We ran WC on Cs1 I5 In4 (R-3m) and found that its V/N is 41.7 Å^3/atom. We ran rigid-ion Morse (force field) on Mg4 O7 Zn3 (R-3m) (at 8 GPa) and found that its V/N is 9.0 Å^3/atom. We ran rev-vdW-DF2 on I2 Nb1 S1 (C2) and found that its V/N is 31.0 Å^3/atom. When C3 Ti2 W2 (R3m) is calculated with mBEEF, the D(E) averaged from about 0.2 eV below to about 0.2 eV above E<sub>F</sub> is 0.446 states/eV per atom. We ran HSE on Rh6ZnPt (Cmmm) and found that its D(E) averaged from about 0.2 eV below to about 0.2 eV above E<sub>F</sub> is 0.737 states/eV per atom. We ran PBEsol+SOC on In3 Ti4 V1 (I4/mmm) and found that its D(E) averaged from about 0.2 eV below to about 0.2 eV above E<sub>F</sub> is 0.635 states/eV per atom. We ran r²SCAN on O8 Pb2 Ti3 (C2/m) and found that its V/N is 13.9 Å^3/atom. When SrZn4Sb4 (I4/m) is calculated with GGA-PBEsol, the calculated E<sub>gap</sub> is 0.00 eV. When Ru2CoPt4Al (P4/mmm) is calculated with r²SCAN (remark: not the ground state), the magnetic moment is 0.50 Bohr magnetons per atom. We ran GGA-PBEsol on Fe1 Ni2 Pd6 (Fmmm) (+2.4% biaxial strain in the (001) plane, other dimensions held) (remark: doubtful) and found that its ΔE vs. the undeformed cell is 19.49 meV per atom. We ran PET-OMAD-S (machine-learned potential) on ordered ZrPtSi<sub>0.25</sub>Ge<sub>0.75</sub> (Pm) and found that its lowest Γ-point phonon frequency excluding acoustic modes (imaginary reported as negative) is 72.87 cm-1. When Hg4P6N12S (I-43m) is calculated with evGW0@r2SCAN, the calculated minimum direct band gap is 3.539 eV. When La6BiSbS6 (Cm) is calculated with GGA-PBEsol, the direction-averaged hole mass m<sub>h</sub> (harmonic mean) is 0.397 m0. When ordered In<sub>0.5</sub>Ga<sub>0.5</sub>Se (Fd-3m) is calculated with rSCAN (remark: doubtful: it includes the strain energy of another functional's geometry), the formation energy per atom is -0.47 eV/atom. When C1 La1 Os2 Zn2 (P4/mmm) is calculated with vdW-DF-cx, the V/N is 15.7 Å^3/atom. When C2 N1 O1 Zr4 (Cmmm) is calculated with r²SCAN, the V/N is 12.6 Å^3/atom. When Al5 Ge4 Rh2 Y6 Zn1 (Amm2) is calculated with r²SCAN, the V/N is 19.7 Å^3/atom. We ran r2SCAN+D3(BJ) on C<sub>8</sub>H<sub>6</sub>Se<sub>2</sub> (P2<sub>1</sub>/c) (on the lattice of C8H6S2) (remark: without LO-TO splitting) and found that its highest phonon wavenumber at q = 0 (without LO–TO splitting) is 3257 cm-1. When Cu2CdSiSe2Te2 (Fmm2) is calculated with PET-OMAD-S (machine-learned potential) (remark: without LO-TO splitting), the highest phonon wavenumber at q = 0 (without LO–TO splitting) is 372 cm-1. We ran GGA-PBEsol on F6 Mo1 Na2 (P-31m) and found that its D(E) averaged from about 0.2 eV below to about 0.2 eV above E<sub>F</sub> is 0.885 states/eV per atom, its spin polarisation of the electronic states near the Fermi level is 100 % and its largest atomic spin magnetic moment is 1.688 μ_B. When Ga1 Ni4 Sn1 Ti2 (P4/mmm) is calculated with HSE (remark: without LO-TO splitting), the highest phonon wavenumber at q = 0 (without LO–TO splitting) is 274 cm-1. We ran r2SCAN+rVV10 on Mo2 Ni2 W1 (I4mm) (-1.6% uniaxial strain along [001]) and found that its D(E) averaged from about 0.2 eV below to about 0.2 eV above E<sub>F</sub> is 0.306 states/eV per atom. When Co4 Cu5 Ni1 (P3m1) is calculated with HSE (remark: doubtful: it includes the strain energy of another functional's geometry), the formation energy per atom is 0.07 eV/atom. We ran r²SCAN on Be1 Cd3 S4 (P-43m) and found that its G<sub>H</sub> is 24.24 GPa, its Young's modulus E in the Hill approximation is 65.07 GPa, its c<sub>11</sub> is 89.13 GPa, its c<sub>12</sub> is 58.52 GPa and its c<sub>44</sub> is 32.99 GPa. We ran GGA-PBEsol on Co1 Si1 Sm1 (P4/nmm) and found that its magnetic moment is 2.02 Bohr magnetons per atom. We ran r²SCAN on Al1 C2 Pb1 Sc4 (P-6m2) and found that its calculated density is 4.990 g/cm³, its average nearest-neighbor distance is 2.505 Å, its lattice parameter along the a axis is 3.354 Å, its unit-cell edge length c is 14.96 Å and its Al-site bond length averaged over the 12 nearest neighbours is 3.241 Å. We ran r²SCAN on C1 Cr1 N2 V2 (Fmmm) (-0.5% biaxial strain in the (001) plane) (remark: doubtful) and found that its V/N is 8.8 Å^3/atom. When Ba3 O9 Sn2 Zr1 (P4/mmm) (at 3 GPa) is calculated with HSE, the calculated E<sub>gap</sub> is 3.26 eV. When Ru3CuAl2 (P3m1) is calculated with GGA-PBEsol, the D(E) averaged from about 0.2 eV below to about 0.2 eV above E<sub>F</sub> is 0.865 states/eV per atom, the G<sub>H</sub> is 89.52 GPa, the Young's modulus E in the Hill approximation is 235.4 GPa, the c<sub>11</sub> is 357.0 GPa, the c<sub>12</sub> is 160.5 GPa and the c<sub>13</sub> is 115.0 GPa. When Hg2 Pb5 Se2 Te5 (R3m) is calculated with GGA-PBEsol, the formation energy per atom is -0.29 eV/atom. We ran HSE06+BSE on Mg1 Sr2 Te3 (P-3m1) and found that its n at 589 nm including e–h interaction is 2.954. We ran PET-OMat-S (machine-learned potential) on Ge2 Si7 Sn3 (Cm) and found that its lowest Γ-point phonon frequency excluding acoustic modes (imaginary reported as negative) is 34.20 cm-1.